thermal ALD of W on W(110) from W((CH3)3CN)2(N(CH3)2)2, then H2O, doses: 10 Pa for 2 s then 100 Pa for 10 s, with 5 s purges by a mean-field microkinetic model on optB88-vdW//rev-vdW-DF2 (worse than guessing on published processes) (remark: this model missed its lab check; the model has no sink for the precursor's carbon, so any that stays limits growth; saturation is unsure, as dense layers rebuild the surface; no growth of W, with solid C favoured; that may be false, as this functional puts deposition too far uphill) -> net W atom uptake per ALD cycle at 100 °C 0.00 atoms/nm², net W atom uptake per ALD cycle at 200 °C 0.00 atoms/nm²